When ordered Sn0.5Si2.5As4 [Pm, no. 6] is calculated with DFT-r2SCAN, the DOS near EF (about ±0.4 eV) is 0.172 states/eV per atom.